Calculated properties

NbRu₅Si₄(101) slab (space group #123), 8.6 Å film; r2SCAN+rVV10 (remark: doubtful: it includes the strain energy of another functional's geometry); surface energy: 3.1 J/m²
Ta5Fe (space group P4/mmm), (110) surface, 6.7 Å film; HSE06; density of states within about 0.2 eV of the Fermi level: 0.582 states/eV per atom; spin polarisation near the Fermi level: -24.45 %; largest spin moment on one atom: 2.746 μB
TiNb (space group P4/mmm), (110) surface, 9.7 Å film; r2SCAN+SOC; calculated band gap: 0.0 eV
In₃AlAs₄ (space group #166), Pb replacing In (site 2 of 2), 1 in 12; r²SCAN; density of states within about 0.4 eV of the Fermi level: 0.445 states/eV per atom
CoNi₃Cu₃ (space group #160); GAM (remark: doubtful: it includes the strain energy of another functional's geometry); formation energy: 0.1 eV per atom
InAl₂As₂Sb (space group #156), S replacing As (site 3 of 4), 1 in 12; r2SCAN+SOC (remark: doubtful: it includes the strain energy of another functional's geometry); substitution energy: 0.4 eV
MgCu9Sn2 (space group R-3m); SCAN; density of states within about 0.4 eV of the Fermi level: 0.328 states/eV per atom
W₄Mo₅(110) slab (space group #139), 20.0 Å film; r²SCAN; calculated band gap: 0.0 eV
La₃Pd₂CuIn₃(101̄0) slab (space group #189), 13.2 Å film; HSE06; work function: 2.6 eV
Sr₂Pd₃CuZn₄ (space group #115); r2SCAN+D3(BJ)-ATM; density of states within about 0.4 eV of the Fermi level: 0.351 states/eV per atom
HfSb (space group #198), Nb replacing Hf, 1 in 16; PET-OMAD-S (machine-learned potential); substitution energy: 0.7 eV
BaPbOsO₆ (space group #149), neutral interstitial Ba, 27-atom cell; LAK; net spin moment of the cell: 2 μB; largest spin moment on one atom: 0.631 μB